First-principles data

## Hf2Zr4TiVN4 (Imm2)
r²SCAN results
volume: 14.7 Å³/atom

## CaCo2Si2 (I4/mmm, #139), +2.4% (001) biaxial strain
GGA-PBEsol results
calculated E_gap: 0.00 eV